Simulation summary

Compound & Space group & System & Functional & Remark & Result \\
\hline
nitrogen substituting for oxygen in amorphous indium gallium zinc oxide (In:Ga:Zn = 1:3:2) & - & O site, original bond lengths Ga–O 1.79 Å, Zn–O 1.94 and 2.10 Å, In–O 2.41 Å & r2SCAN meta-GGA & a learned potential made the glass; not checked against measurements, and a related check on crystals missed; one site in one model; includes a lasting rearrangement of the glass & (+1/-1) defect level above the top of the valence band 0.93 eV \\
SiMe2(NMe2)2 adsorbed on TiN(111), with a full layer of O in the places of the next N, and H on one O in three & - & coverage 1.08 per nm², intact & r2SCAN+rVV10 & an idealized termination; at best metastable, as a reacted form is lower in r2SCAN+rVV10 & d_min(H···N) for O-H···N hydrogen bonds donated by the surface 1.51 Å; largest change in silicon-nitrogen bond length on adsorption 0.070 Å; largest change in carbon-nitrogen bond length on adsorption 0.030 Å; largest change in silicon-carbon bond length on adsorption -0.017 Å \\
rutile TiO2 with 2 Ti replaced by Al and 1 oxygen vacancy in a supercell of 8 formula units & - & lowest arrangement found, (110) film strained 50% of the way to the lattice of IrO2, space group Cm, the ideal rutile cell's axes a ≤ b, single domain at 0 K and fixed strain & r2SCAN+rVV10 with PBEsol's Born charges and ε∞ & this method missed its lab check; undoped rutile TiO2 comes out much too soft & minimum eigenvalue of the total (electronic + ionic) dielectric tensor 30.4; intermediate principal static dielectric constant 32.3; largest principal static dielectric constant 89.3 \\
a-Al2O3 with a surface OH coverage of 7.2 per nm² & - & reaction [C2F3O2]* + MoO2Cl2 → Cl* + [C2F3O2]MoO2Cl* at a full inhibitor layer of CF3COOH (bound by CF3COOH + OH* → C2O2F3* + H2O; 3.6 per nm²), 1.11 nm² periodic slab model & optB88-vdW//r2SCAN+rVV10 & not checked against measurements; a chelated product may be lower; one patch of a glass that a learned potential made; other bonds change too; the slab has a lower form & energy of the adsorbed products relative to the separated reactants 0.22 eV \\
reaction NbH(Cp)* → Nb(Cp)* + H* on Si-terminated NbSi2(10-12) & - & - & harmonic transition-state theory on r2SCAN+rVV10//rev-vdW-DF2 & the same calculation in rev-vdW-DF2 missed its lab check on barriers & log10 of the forward rate coefficient in s⁻¹ at 200 °C 7.6; log10 of the forward rate coefficient in s⁻¹ at 300 °C 8.6; log10 of the forward rate coefficient in s⁻¹ at 400 °C 9.3; log10 of the reverse rate constant in s⁻¹ at 300 °C, per site at unit coverages 7.3 \\
the second intermediate in the aqueous cleavage of the Si-O bond of Si(OSiH3)F2-OSiH3 (a cluster model of SiO2) by NH3 & - & 3 further explicit waters, etchant at 1 mol/L, associative path; at this point: adduct & B3LYP-D4/C-PCM & - & Si–O distance to the leaving group 1.731 Å; Si–N bond distance (new bond) 1.943 Å; angle subtended at the central atom by the added group and the leaving group 175 ° \\
dissociation of gaseous ZrCl3(NH2) into ZrCl3 and NH2 & - & - & B2GP-PLYP-D3(BJ)//ωB97X-D3(BJ) & not checked against measurements & bond cleavage energy at 0 K 4.28 eV \\
CO adsorption on chlorinated monoclinic HfO2(-111) bearing 2.3 μ1-Cl and 6.9 μ2-Cl per nm² & - & non-dissociative adsorption, θ = 0.76 nm⁻² & r2SCAN+rVV10 & - & adsorbate net charge from Bader analysis 0.00 e; VL shift upon adsorption -0.04 eV \\
interstitial H near the interface of pseudomorphic Si on Si0.75Ge0.25(001) & - & 1.3 Å on the Si side of interface 1, coordinated by 2 Si at charge +1 and by 1 Si at charge -1 & HSE06 hybrid DFT & one site in one model & net spin moment, q = +1 0.00 Bohr magnetons; shortest bond length of the H atom, to Si, charge state +1 1.596 Å; net atomic charge on the H atom from IAO population analysis, charge state +1 -0.14 e \\
a-Ta2O5 with a surface OH coverage of 4.7 per nm² & - & reaction OH* + BuSH → SBu* + H2O (BuSH = butanethiol), 1.27 nm² periodic slab model & rev-vdW-DF2//r2SCAN+rVV10 & r2SCAN+rVV10 missed its lab check on barriers; a lower path may exist; one patch of a glass that a learned potential made; the slab has a lower form & transition-state energy relative to the adsorbed state 1.09 eV; transition-state energy relative to the separated reactants -0.05 eV \\
GaP & F-43m & slip by 1/2[1-10] on (111), in the shuffle set, with 2×10²⁰ free electrons per cm³ & r2SCAN meta-GGA & not checked against measurements & unstable stacking-fault energy, also relaxed sideways 1388 mJ/m²; u_max/u_slip on the γ-line, relaxed both normal to the plane and sideways 0.5 \\
MoOF4/B2H6 thermal ALD process for Mo on Mo(110) & - & doses: 10 Pa for 2 s then 100 Pa for 10 s, with 5 s purges & a mean-field microkinetic model on rev-vdW-DF2 (worse than guessing on published processes) & this model missed its lab check; saturation is unsure, as dense layers rebuild the surface; by-products leave only because the model's crowding weakens their binding; self-limited growth, with solid B2O3 favoured & net per-cycle Mo growth at 400 °C 7.2 atoms/nm² \\
a-SiO2 (1 OH per 6 Si, Si36O75H6 supercell) & - & one H2O molecule, lowest-energy site in one cell, centered 2.35 Å from the nearest atom of the pristine glass, shortest contact O–H 1.59 Å & PBE0-D3(BJ) on r2SCAN+rVV10 geometries & not checked against measurements; the glass is a bond-switching model & insertion energy (from the gas phase, negative when bound) -0.72 eV \\
aqueous cleavage of the Si-Si bond of SiH2(OH)-SiH2CH3 (a cluster model of carbon-doped silicon) by HF2⁻ & - & associative pathway, 3 additional explicit waters, etchant concentration 1 mol/L & LC-ωPBE-D3(BJ)/SMD//B3LYP-D4 & this method missed its lab check & Gibbs free energy barrier at 25 °C (largest rise from the reactants or any preceding minimum) 110.4 kJ mol⁻¹; per-bond log10 TST rate (rate in s⁻¹) for 1 M etchant at T = 25 °C -6.5 \\
Ge-terminated Si(001)-(2×1), clean apart from the reaction site, with Ge as the top atomic layer & - & reaction SiH2* → Si* + H2(g) (elimination from an adsorbed fragment; the group's H leaves with one of its own H atoms) bridging neighbouring atoms of two dimers in one row (Ge and Ge), 2.36 nm² simulation cell & HSE06-D3(BJ)//r2SCAN+rVV10 & not checked against measurements; the reference surface relaxed to a lower form & activation energy 1.99 eV; reverse reaction barrier relative to the adsorbed product state 0.92 eV \\
the transition state of the gas-phase reaction Si(CH3)2(N(CH3)2)2 + cyclo[CH2SiH2CH2SiH2] → Si(CH3)2(N(CH3)2)(CH2SiH2CH2SiH2N(CH3)2) & - & singlet path; second reactant: a molecular model of a carbosilane ring of two Si; surface modeled: a low-k organosilicate & ωB97X-D3(BJ) & - & Si···N separation in the bond undergoing cleavage 1.94 Å; MBO(Si–N) for the breaking bond 0.65; Si···C separation in the bond undergoing cleavage 2.61 Å; MBO(Si–C) for the breaking bond 0.26; Si···C separation in the nascent bond 2.52 Å; Mayer bond order (MBO) of the Si–C bond being formed 0.42 \\